Computed values

Q: What does r²SCAN+rVV10 give for Sc2TaTi3Fe6 (space group I4mm)?
A: The atomic volume is 13.5 Å³/atom.